Calculations on Hf<sub>Nb</sub> (site 2 of 2) in titanium tungsten niobium carbide (Ti<sub>2</sub>WNb<sub>2</sub>C<sub>5</sub>) (space group R3m) (sublattice concentration 1/8) with vdW-DF3-opt1 (remark: doubtful: the cells may differ in a second way, such as a distortion that only some of them made, so their differences needn't come from the stated change) yield a D(E) averaged from about 0.4 eV below to about 0.4 eV above E<sub>F</sub> of 0.305 states/eV per atom. With r²SCAN+SOC, we obtain for neutral V<sub>N</sub> (site 1 of 3) in In<sub>2</sub>Al<sub>2</sub>N<sub>3</sub>P (space group Pm) (32-atom supercell) a D(E) averaged from about 0.4 eV below to about 0.4 eV above E<sub>F</sub> of 0.115 states/eV per atom. With LDA, we obtain for Ni<sub>15</sub>SiAl<sub>16</sub> (space group Fm-3m) a D(E) averaged from about 0.4 eV below to about 0.4 eV above E<sub>F</sub> of 0.363 states/eV per atom. Calculations on Bi$_{2}$IrMg$_{6}$ (space group P31m) with HISS yield a D(E) averaged from about 0.4 eV below to about 0.4 eV above E<sub>F</sub> of 0.201 states/eV per atom. With HSE06, we obtain for neutral W<sub>i</sub> in tungsten carbide (W<sub>4</sub>C<sub>3</sub>) (space group R-3m) (28-atom supercell) a D(E) averaged from about 0.4 eV below to about 0.4 eV above E<sub>F</sub> of 0.351 states/eV per atom. Calculations on Rb4K2AsP (space group C2/m) with SG4 yield a D(E) averaged from about 0.4 eV below to about 0.4 eV above E<sub>F</sub> of 0.784 states/eV per atom and a mixing energy relative to Rb<sub>2</sub>KAs and Rb<sub>2</sub>KP in the P63/mmc structure of 0.760 meV atom⁻¹. Calculations on Sc<sub>Ta</sub> (site 3 of 3) in Ta-W compound Ta<sub>5</sub>W<sub>3</sub> (space group P4/mmm) (sublattice concentration 1/20) with HSE06 yield a D(E) averaged from about 0.4 eV below to about 0.4 eV above E<sub>F</sub> of 0.790 states/eV per atom. Calculations on Hf<sub>Au</sub> in Ti-Au compound TiAu<sub>4</sub> (space group I4/m) (6.25% Hf doping) with HISS yield a D(E) averaged from about 0.4 eV below to about 0.4 eV above E<sub>F</sub> of 0.355 states/eV per atom. With MS-B86bl, we obtain for Ca substituting for Mg in Mg2NiAl3 (space group P63/mmc) (8.33% Ca) a D(E) averaged from about 0.4 eV below to about 0.4 eV above E<sub>F</sub> of 0.307 states/eV per atom. Calculations on Pb<sub>Al</sub> (site 1 of 6) in Ru-Cu-Al compound RuCu<sub>3</sub>Al<sub>6</sub> (space group P3m1) (sublattice concentration 1/18) with PBEsol yield a D(E) averaged from about 0.4 eV below to about 0.4 eV above E<sub>F</sub> of 0.228 states/eV per atom. With HSE06, we obtain for neutral V<sub>As</sub> in calcium yttrium nickel arsenide (CaYNi<sub>2</sub>As<sub>2</sub>) (space group P-3m1) (24-atom supercell) a D(E) averaged from about 0.4 eV below to about 0.4 eV above E<sub>F</sub> of 0.317 states/eV per atom. With PBEsol, we obtain for the La-Cu-Al compound LaCu<sub>2</sub>Al<sub>3</sub> (space group P6/mmm) a D(E) averaged from about 0.4 eV below to about 0.4 eV above E<sub>F</sub> of 0.323 states/eV per atom. With PBEsol, we obtain for a neutral Ga vacancy in MoNi9Ga2 (space group P4/mmm) (48-atom cell) a D(E) averaged from about 0.4 eV below to about 0.4 eV above E<sub>F</sub> of 0.890 states/eV per atom. Calculations on the Ta-Fe-Al compound Ta<sub>6</sub>FeAl<sub>2</sub> (space group P-62m) with AM05 yield a D(E) averaged from about 0.4 eV below to about 0.4 eV above E<sub>F</sub> of 0.660 states/eV per atom. Calculations on yttrium silicide (Y<sub>5</sub>Si<sub>3</sub>) (space group P6<sub>3</sub>/mcm) with AM05 yield a D(E) averaged from about 0.4 eV below to about 0.4 eV above E<sub>F</sub> of 0.685 states/eV per atom. Calculations on neutral V<sub>Y</sub> in Mg-Y-In compound MgY<sub>2</sub>In<sub>9</sub> (space group P4/mmm) (24-atom supercell) with HSE12s yield a D(E) averaged from about 0.4 eV below to about 0.4 eV above E<sub>F</sub> of 0.409 states/eV per atom. With r²SCAN+rVV10, we obtain for Pb<sub>W</sub> in D019 WIr<sub>3</sub> (sublattice concentration 1/6) a D(E) averaged from about 0.4 eV below to about 0.4 eV above E<sub>F</sub> of 0.464 states/eV per atom. Calculations on TiAl3-type Pd<sub>3</sub>In with r²SCAN+SOC yield a D(E) averaged from about 0.4 eV below to about 0.4 eV above E<sub>F</sub> of 0.483 states/eV per atom. In the lab, Fe3Pt (Cu3Au type, Pm-3m) shows an ordered moment of 2.7 μB (for Fe, 4.2 K, atomically ordered). With PBEsol, we obtain for the Fe-Pt compound Fe<sub>3</sub>Pt (space group Pm-3n) a D(E) averaged from about 0.4 eV below to about 0.4 eV above E<sub>F</sub> of 0.884 states/eV per atom, a spin polarization near the Fermi level of -42.87 % and a largest atomic spin magnetic moment of 2.720 μB. With r2SCAN, we obtain for the Ni-Pd-Cd compound NiPd<sub>2</sub>Cd<sub>4</sub> (space group I4/mmm) a D(E) averaged from about 0.4 eV below to about 0.4 eV above E<sub>F</sub> of 0.376 states/eV per atom. With HSEsol, we obtain for the Fe-Co-Ni compound Fe<sub>5</sub>CoNi<sub>2</sub> (space group P2/m) (well-separated dopants) a D(E) averaged from about 0.4 eV below to about 0.4 eV above E<sub>F</sub> of 0.302 states/eV per atom, a spin polarization near the Fermi level of -29.89 %, a total magnetic moment per cell of 36.68 μB and a largest atomic spin magnetic moment of 3.152 μB. With optPBE-vdW, we obtain for O<sub>C</sub> in CV<sub>2</sub> (space group P-3m1) (sublattice concentration 1/9) a D(E) averaged from about 0.4 eV below to about 0.4 eV above E<sub>F</sub> of 0.600 states/eV per atom. Calculations on the Nb-Pt-Al compound Nb<sub>6</sub>PtAl (space group Pm-3) with OFR2 yield a D(E) averaged from about 0.4 eV below to about 0.4 eV above E<sub>F</sub> of 1.175 states/eV per atom. Calculations on a neutral Te vacancy in HfSnS2Te2 (space group P-3m1) (24-atom cell) with HSE06+D3(BJ) yield a D(E) averaged from about 0.4 eV below to about 0.4 eV above E<sub>F</sub> of 0.234 states/eV per atom. Calculations on neutral H<sub>i</sub> in Zr<sub>4</sub>C<sub>3</sub>O (space group Cmmm) (32-atom supercell) with PBEsol yield a D(E) averaged from about 0.4 eV below to about 0.4 eV above E<sub>F</sub> of 0.256 states/eV per atom. With HSE06, we obtain for neutral V<sub>C</sub> (next to 6 Nb) in TiNbCSn (space group P-3m1) (32-atom supercell) a D(E) averaged from about 0.4 eV below to about 0.4 eV above E<sub>F</sub> of 0.375 states/eV per atom. With r²SCAN+SOC, we obtain for a neutral B interstitial in Ta3W2Mo3 (space group R-3m) (32-atom cell) a D(E) averaged from about 0.4 eV below to about 0.4 eV above E<sub>F</sub> of 0.506 states/eV per atom. With r²SCAN+D3(BJ), we obtain for neutral V<sub>Ca</sub> in calcium molybdenum oxide (CaMo<sub>2</sub>O<sub>4</sub>) (space group Cmcm) (42-atom supercell) a D(E) averaged from about 0.4 eV below to about 0.4 eV above E<sub>F</sub> of 0.272 states/eV per atom. Calculations on Mg<sub>Sc</sub> in Ca-Sc-Pt-Ga compound CaScPt<sub>2</sub>Ga<sub>2</sub> (space group P-3m1) (sublattice concentration 1/6) with r2SCAN yield a D(E) averaged from about 0.4 eV below to about 0.4 eV above E<sub>F</sub> of 0.521 states/eV per atom. Calculations on neutral V<sub>Ir</sub> (next to 12 Ir) in Ir-In compound Ir<sub>7</sub>In (space group Fm-3m) (32-atom supercell) with LAK yield a D(E) averaged from about 0.4 eV below to about 0.4 eV above E<sub>F</sub> of 0.710 states/eV per atom. With r2SCAN, we obtain for the Hf-Ti-In compound HfTi<sub>5</sub>In<sub>6</sub> (space group Immm) a D(E) averaged from about 0.4 eV below to about 0.4 eV above E<sub>F</sub> of 0.734 states/eV per atom. With PBEsol, we obtain for Ag<sub>Cd</sub> (site 1 of 2) in barium cadmium antimonide (Ba<sub>2</sub>Cd<sub>2</sub>Sb<sub>3</sub>) (space group C2/m) (25% Ag doping) a D(E) averaged from about 0.4 eV below to about 0.4 eV above E<sub>F</sub> of 0.366 states/eV per atom.